[rev-vdW-DF2] reaction Al(acac)(CH3)2* → Al(acac)(CH3)* + CH3* on Mo(111), acac: acetylacetonate (remark: this method puts whole depositions too far uphill): reaction energy at infinite separation of the adsorbed species = -0.73 eV
[rev-vdW-DF2//r²SCAN+rVV10] a-SiO2 with 4.1 OH/nm², reaction O-H* + O-Co(C5H5)* → (O)2Co* + CpH (later ligand exchange; following O-H* + CoCp2 → O-Co(C5H5)* + CpH; the grafted Co is bonded to one O and one OH of the surface), 1.45 nm² slab cell (remark: not checked against measurements; one patch of a glass that a learned potential made): net reaction energy to the desorbed, separated products = 2.13 eV, pre-desorption reaction energy (to adsorbed products) = 0.87 eV, ΔE_des of the gaseous product = 1.26 eV
[optB88-vdW//rev-vdW-DF2] loss of one H atom from adsorbed CHCHC(CC)CHCHCC to the Ru(0001) surface, leaving CCHC(CC)CHCHCC* and H* (remark: not checked against measurements): reaction energy at infinite separation of the adsorbed species = -0.29 eV
[rev-vdW-DF2] reaction Rh(CH3C(O)CHC(CH2)O)(cod)* → Rh(cod)* + CH3C(O)CHC(CH2)O* on Rh(111), cod: 1,5-cyclooctadiene (remark: this method puts whole depositions too far uphill): reaction energy at infinite separation of the adsorbed species = 0.01 eV
[r²SCAN+rVV10] bare W(110), reaction MoOCl4 → MoOCl3* + Cl* at a full inhibitor layer of bis(dimethylamino)dimethylsilane (bound by SiMe2(NMe2)2 → SiC4H12N* + C2H6N*; 1.3 per nm²), less one molecule per cell,, 1.48 nm² cell (remark: not checked against measurements): ΔE_r for forming the adsorbed products from the non-interacting reactants = -7.24 eV